DFT-PBEsol gives a sheet of ordered Mg₀.₅Cd₀.₅I₂ an electron affinity (EA) of 3.98 eV.
PBE+D3(BJ) gives a sheet of WMoS4 (Pmma) (1 layer) a nearest-neighbor distance averaged over all atoms of 2.405 Å, an out-of-plane distance between the outermost atoms of 3.143 Å, a cell length a of 3.156 Å and a lattice parameter b of 5.468 Å.
DFT-PBEsol predicts that Ni₃FeB₄ (Amm2, no. 38) has a net spin moment of 0.11 μ_B/atom.
r²SCAN+rVV10 predicts that the (111) face of lanthanum hexaboride (Pm3̄m, no. 221) (t_film = 11.9 Å) has a work function Φ of 3.96 eV. Measurements on the (111) surface of LaB6 (Pm-3m) find a work function of 2.9 eV (single crystal, (111) face, thermionic and retarding methods).
DFT-PBEsol predicts that sulfur incorporated on the nitrogen sublattice (next to 1 Hf, 3 Ti and 2 Zr) in Ti₃Zr₂HfN₆ (Cm, no. 8) (dopant: S, 8.33%) has a N(E) within ~0.4 eV of EF of 0.373 states/eV per atom.
DFT-PBEsol predicts that Ca2Cd6SiGe (P4mm) (remark: doubtful: the cell and its end members may not have kept one structure) has an energy relative to the composition-weighted average of CaCd₃Si and CaCd₃Ge in their P4/nmm forms of 0.482 meV per atom.
DFT-PBEsol predicts that Al₅V₂ (P4/mbm, no. 127) has a formation energy per atom of -0.19 eV/atom.
DFT-PBEsol gives Ti substituting for Ta (next to 1 B and 5 C) in Hf3Ta3BC5 (Cm) (16.7% Ti) a cell length a of 13.95 Å, a lattice parameter b of 3.200 Å, a c-axis lattice parameter of 6.421 Å, a ⟨dNN⟩ (dopant site, 6-fold coordination) of 2.232 Å and a relative change in volume per atom of -0.539 %.
DFT-PBE gives PtTiSi₂ (Pm, no. 6) a N(E) within ~0.4 eV of EF of 0.579 states/eV per atom.
PET-OMAD-S (machine-learned potential) gives the neutral carbon vacancy in TlTi₃C (Pm3̄m, no. 221) (35-atom simulation cell, with respect to the elemental phases) a defect formation energy of 2.61 eV.
EAM (force field) predicts that PdCoFe₂ (P4/mmm, no. 123) has a lowest optical phonon frequency at Γ (imaginary shown as negative) of 127.7 1/cm.
r²SCAN+D3(BJ) predicts that a sheet of 24H-cadmium diiodide (P3m1, no. 156) (N = 2 layers) has a hole conductivity effective mass (directional harmonic mean) of 0.647 m₀.
DFT-PBEsol gives the (112̄0) face of CuCo (P6̄m2, no. 187) (t_film = 7.4 Å) a work function Φ of 4.54 eV.
SCAN gives Cd₅PbSe₂S₃Te (Cm, no. 8) (remark: doubtful: it includes the strain energy of another functional's geometry) a formation energy per atom of -0.61 eV/atom.
DFT-PBEsol gives the (101) face of Co₂SrAs₂ (I4/mmm, no. 139) (t_film = 7.4 Å) a work function Φ of 4.06 eV.
DFT (LDA) predicts that GeSb₂Se₄ (R3m, no. 160) has a formation energy per atom of -0.23 eV/atom.